Simulation summary

GeSe in the amorphous state, one H2 molecule, at one cell's bottleneck, in a ring of 9 Ge and 4 Se atoms, centred 1.89 Å from the nearest atom of the undisturbed glass, closest contact H to Ge 2.56 Å, at the transition state / r²SCAN+rVV10 (remark: a learned potential made the glass; a lower path may be missing) / Bader charge of the molecule: -0.05 e / bond length in the molecule: 0.748 Å / largest displacement of an atom of the glass: 0.70 Å / strain energy of the glass: 0.38 eV
sinoite (disilicon dinitride oxide), Mn substitutional on Si (MnSi), charge +1, spin 1, about C1 symmetry, nucleus: Si with 1 O at 1.61 Å and 3 N at 1.71 to 1.76 Å, 3.12 Å from the atom with the most spin / r²SCAN on HSE06 geometries / net spin on the atom (in its Voronoi cell): 0.010 electrons
a shorted capacitor of polar (Pca21) Hf0.5Zr0.5O2 (001) between Zr-ended ZrB2(0001) electrodes, 8 cation planes thick, ordered alloy, AlB2-type ZrB2 strained to fit the film, abrupt single-domain model, polarization counted from cubic fluorite / r²SCAN+rVV10 (remark: this method missed its lab check; includes any change in the interface's bonding) / change in the electron barrier on polarization switching (pointing away from the electrode minus toward it): 0.71 eV / effective screening length: 0.067 Å
OH adsorbed on α-cristobalite SiO2(101) with 4.9 Si-H per nm², molecular adsorbate, areal density 0.61 nm⁻² / r²SCAN+rVV10 (remark: at best metastable, as a reacted form is lower in r2SCAN+rVV10) / deformation energy of the surface: 0.01 eV / deformation energy of the adsorbate: 0.00 eV / interaction energy of the deformed adsorbate and surface: -0.15 eV / nonlocal dispersion term of the adsorption energy: -0.06 eV / zero-point energy change on adsorption: 0.03 eV / highest harmonic wavenumber of the adsorbate: 3674 cm-1